Formula & Case & Theory & Remark & Triplet–singlet energy difference (positive when the singlet is lower) [eV] \\
\hline
a free-standing (100) film of 8 cation layers cut from tetragonal (P42/nmc) HfO2 & indexed on a 3.6 × 3.6 × 5.2 Å cell, with 1 × (O added as a peroxide) on each face per 37 Å² cell & r2SCAN+rVV10 & not checked against measurements; only metastable; rough & 3.7 \\